formula, space group, method, calculated band gap [eV]
PdTa44B90, "C2/m, monoclinic", r2SCAN, 0.00